{"formula": "diamond cubic Si", "case": "nearest-neighbor Zn_Si–Cu_i pair, charge +1, spin 1, about C3v symmetry, nucleus: Si with 4 Si at 2.36 to 2.37 Å, 3.79 Å from the atom with the most spin, mean of 6 alike", "xc": "HSE", "remark": "the ground state is unsure; probably depends on the cell's size", "net spin within the atom's Voronoi cell [electrons]": 0.031, "integrated s spin density inside the atomic PAW sphere [electrons]": 0.001, "site-projected net spin of p character (PAW sphere) [electrons]": 0.014, "d-projected spin magnetization within the atom's PAW sphere [electrons]": 0.001}
{"formula": "beta-Si3N4", "sg": "P63/m", "case": "Hf on Si's site, charge -1, spin 1/2, about Cs symmetry, nucleus: Si with 4 N at 1.68 to 1.78 Å, 2.9 Å from the atom with the most spin, mean of 2 alike", "xc": "PBEsol on HSE06 geometries", "net spin within the atom's Voronoi cell [electrons]": 0.104}
{"formula": "monoclinic HfO2", "case": "Cr_Hf, charge 0, spin 1, about C1 symmetry, nucleus: O with 1 Cr at 1.81 Å and 2 Hf at 2.21 to 2.23 Å, 1.81 Å from the atom with the most spin", "xc": "r2SCAN on HSE06 geometries", "net spin within the atom's Voronoi cell [electrons]": -0.050}
{"formula": "4H-SiC", "case": "W_Si, 4H polytype, charge -1, spin 3/2, on the hexagonal site of Si, about C3v symmetry, nucleus: C with 4 Si at 1.88 to 1.91 Å, 4.74 Å from the atom with the most spin, mean of 3 alike", "xc": "r2SCAN on HSE06 geometries", "net spin within the atom's Voronoi cell [electrons]": 0.022}
{"formula": "α-quartz SiO2", "sg": "P3221", "case": "Nb_Si, charge -1, spin 1, about C2 symmetry, nucleus: Nb with 4 O at 1.97 to 2.02 Å, part of the defect and with the most spin", "xc": "HSE", "net spin within the atom's Voronoi cell [electrons]": 1.552, "integrated s spin density inside the atomic PAW sphere [electrons]": 0.022, "site-projected net spin of p character (PAW sphere) [electrons]": 0.008, "d-projected spin magnetization within the atom's PAW sphere [electrons]": 1.458}